Calculated properties

According to HSE06 ΔSCF on r²SCAN+rVV10 geometries, a surface Ga atom (bonded to 3 As, and to As of the adsorbate; 0.5 Å below the adsorbate-free surface's top heavy atom) beside intact adsorbed AsH3 on GaAs(110) (clean surface) (at a coverage of 0.74/nm²) (remark: its lab check passed, but had no case like this; its calibration, in a metal, may not carry over) has a Ga 2p3/2 binding energy (referenced to the vacuum level of the adsorbate-free surface, calibrated to one measured line) of 1122.01 eV. At the r²SCAN ΔSCF on r²SCAN+rVV10 geometries level, a Ga atom (in C2H6Ga; bonded to 2 C, and to N and Ti of the surface) of the adsorbed product of the step GaMe3 → GaMe2* + Me* on TiN(100) (clean surface) (at a coverage of 0.86/nm²) (remark: its lab check passed, but had no case like this; the program warned about the relaxation's electronic state; its calibration, in a metal, may not carry over; the product may have lower forms) shows an EB(Ga 2p3/2) (EF = 0, calibrated to one experimental line) of 1116.27 eV. At the PBEsol ΔSCF on r²SCAN+rVV10 geometries level, a Ga atom (bonded to 3 C, and to 3 Co of the surface) of intact adsorbed GaEt3 on adsorbate-free Co(0001) (at a coverage of 1.19/nm²) (remark: its lab check passed, but had no case like this; its calibration, in a metal, may not carry over; at best metastable, as a reacted form is lower) shows an EB(Ga 2p3/2) (EF = 0, calibrated to one experimental line) of 1115.59 eV. According to r²SCAN ΔSCF on r²SCAN+rVV10 geometries, a surface Ga atom (bonded to 3 N, and to Mo of the adsorbate; level with the adsorbate-free surface's top heavy atom) beside intact adsorbed Mo(CO)6 on GaN(10-10) (clean surface) (at a coverage of 1.01/nm²) (remark: its lab check passed, but had no case like this; its calibration, in a metal, may not carry over) has a Ga 2p3/2 binding energy (referenced to the vacuum level of the adsorbate-free surface, calibrated to one measured line) of 1122.53 eV.